Simulation summary

KScTe2 in P63/mmc | PBEsol | hole mass (harmonic mean over directions): 0.296 m_e | shear modulus (Hill average): 19.26 GPa | Young's modulus (Hill average): 48.32 GPa | elastic constant C11: 58.62 GPa | elastic constant C12: 21.18 GPa